Calculated properties

Crystal & Symmetry & Method & Remark & Volume [Å³ per atom] \\
\hline
ordered Mg₀.₂₅Zn₀.₇₅S₀.₅Se₀.₅ & Pm & GGA-PBEsol & - & 21.6 \\
NiCuPt₃Fe₄ & Cm & PET-OMat-S (machine-learned potential) & - & 13.2 \\
Sc₂NO & C2/c & r2SCAN+rVV10 & - & 11.1 \\
CoRhAs2S2 & P21 & GGA-PBEsol & - & 14.9 \\
NbMnCd₂O₆ & C2 & r²SCAN & not the ground state & 11.7 \\
Sn₂GaCr₁₂ & I4/m & HSE & - & 12.4 \\
InCdLiSe₃ & Cm & MACE-MPA-0 (machine-learned potential) & - & 27.9 \\
Al₈RhRu₃ & Immm & SevenNet-l3i5 (machine-learned potential) & - & 14.1 \\